## Mg1 O3 Zn2 [P3m1, trigonal], Li_{Zn} defect (site 4 of 4), sublattice concentration 1/16
r2SCAN+rVV10 results
substitution energy: 0.93 eV

## 1T-TiS2 [P-3m1], Li substituting for Ti, 1 in 9
r2SCAN meta-GGA results
remark: doubtful: it includes the strain energy of another functional's geometry
substitution energy: 4.87 eV

## 211 MAX phase Nb₂AlC, Mn_{Al} defect, sublattice concentration 1/8
r2SCAN meta-GGA results
substitution energy: 1.15 eV

## BiSeO3Cl [P212121], Te substituting for Se, 1 in 4
GGA-PBEsol results
remark: doubtful: two programs disagree under PBEsol
substitution energy: -0.53 eV

## Se4 V5 [I4/m, tetragonal], Co_{V} defect (12-fold site), sublattice concentration 1/15
HSE06 hybrid DFT results
substitution energy: 2.35 eV

## Nb10 Ti1 [C2/m, monoclinic], Mo_{Nb} defect (site 1 of 5), sublattice concentration 1/30
GGA-PBEsol results
substitution energy: -0.23 eV

## Cr₃C₂ (chrome carbide) [Cmcm, orthorhombic], W_{Cr} defect (site 1 of 2), sublattice concentration 1/18
r2SCAN+rVV10 results
substitution energy: 0.69 eV

## Al6 C3 N2 [R3̄m, rhombohedral], Cr_{Al} defect (next to 3 C), sublattice concentration 1/18
r2SCAN meta-GGA results
remark: doubtful
substitution energy: 1.67 eV

## As1 Ba2 O1 P1 Zn2 [Cm, monoclinic], Cu_{Zn} defect (site 2 of 2), sublattice concentration 1/8
DFT-LDA results
remark: doubtful: it includes the strain energy of another functional's geometry
substitution energy: 0.83 eV

## Cr3 Cu2 S8 Ta1 [R3̄m, rhombohedral], Cd_{Cr} defect, sublattice concentration 1/6
r2SCAN meta-GGA results
remark: not the ground state
substitution energy: 2.17 eV

## TlSbSe2 [P1], As substituting for Se (site 2 of 4), 1 in 24
MACE-MPA-0 (machine-learned potential) results
substitution energy: 1.15 eV

## ordered Cu₂Te₀.₅Se₂.₅ [Pmmn, orthorhombic], Sb_{Se} defect (next to 4 Cu), sublattice concentration 1/20
r2SCAN meta-GGA results
substitution energy: 0.94 eV

## Zn4S3Se [R3m], Hg substituting for Zn (site 3 of 4), 1 in 16
r2SCAN+rVV10 results
substitution energy: 1.65 eV

## CaSn2Br6 [C2/m], Ga substituting for Sn, 1 in 6
HSE06 hybrid DFT results
remark: doubtful: it includes the strain energy of another functional's geometry
substitution energy: 1.09 eV

## Ca2 Cr1 O6 Ta1 [C2/m, monoclinic], Pb_{Cr} defect, sublattice concentration 1/4
r2SCAN+rVV10 results
remark: not the ground state
substitution energy: 6.10 eV

## rhombohedral BaBiO3 [R-3], Zr substituting for Bi (site 1 of 2), 1 in 8
HSE06 hybrid DFT results
remark: doubtful: it includes the strain energy of another functional's geometry
substitution energy: -7.35 eV

## Cd2 Hg1 S2 Se1 [Imm2, orthorhombic], As_{Se} defect, sublattice concentration 1/5
r2SCAN-L results
remark: doubtful: it includes the strain energy of another functional's geometry
substitution energy: 1.77 eV

## monoclinic LaTaO4 [P21/c], Mo substituting for Ta, 1 in 4
GGA-PBEsol results
substitution energy: 3.82 eV

## Mo1 N1 Ta1 [P4/nmm, tetragonal], Se_{N} defect, sublattice concentration 1/8
r2SCAN+D3(BJ)+SOC results
substitution energy: 5.47 eV

## Ni7 Ru1 [Fm3̄m, cubic], Cu_{Ru} defect, sublattice concentration 1/4
r2SCAN+rVV10 results
substitution energy: -0.63 eV

## ScRhCu2 [P4/mmm], Mn substituting for Rh, 1 in 8
GGA-PBEsol results
substitution energy: 2.21 eV

## Mg1 O6 Pd3 [Cmmm, orthorhombic], Ir_{Pd} defect (6-fold site), sublattice concentration 1/12
GGA-PBEsol results
substitution energy: -0.67 eV

## TiNiAl2 [P3m1], Au substituting for Ni, 1 in 9
DFT-LDA results
remark: doubtful: it includes the strain energy of another functional's geometry
substitution energy: 0.20 eV

## Y4SiGeS2 [I-4m2], P substituting for Ge, 1 in 4
WC results
remark: doubtful: it includes the strain energy of another functional's geometry
substitution energy: -1.81 eV

## InTe (indium monotelluride) [C2/m, monoclinic], Sn_{In} defect (site 2 of 3), sublattice concentration 1/18
PBEsol+D3(BJ) results
remark: doubtful: it includes the strain energy of another functional's geometry
substitution energy: 0.50 eV

## B2 cobalt monosilicide, Mn_{Si} defect, sublattice concentration 1/16
MACE-MPA-0 (machine-learned potential) results
substitution energy: -0.93 eV

## La7Rh3 [P63mc], Ir substituting for Rh, 1 in 12
r2SCAN meta-GGA results
substitution energy: -0.23 eV

## InGaNAs [Pmc21], C substituting for N, 1 in 8
HSE06 hybrid DFT results
remark: doubtful: it includes the strain energy of another functional's geometry
substitution energy: 2.38 eV

## ordered Sn₀.₄₃₇₅Ge₀.₃₇₅Si₀.₁₈₇₅ [Pm, monoclinic], In_{Sn} defect (site 1 of 7), sublattice concentration 1/14
MACE-MPA-0 (machine-learned potential) results
substitution energy: 0.28 eV

## Ag2 Ru1 Zn5 [C2/m, monoclinic], Mg_{Zn} defect (next to 4 Ru and 8 Zn), sublattice concentration 1/20
vdW-DF-cx results
remark: doubtful: it includes the strain energy of another functional's geometry
substitution energy: 0.21 eV

## Sb₂Te₃ (antimony(III) telluride) [Fdd2, orthorhombic], Cd_{Sb} defect, sublattice concentration 1/12
SevenNet-l3i5 (machine-learned potential) results
substitution energy: -0.47 eV

## Al2 In6 N5 P3 [P1, triclinic], Co_{Al} defect (next to 1 N), sublattice concentration 1/4
r2SCAN meta-GGA results
substitution energy: 2.44 eV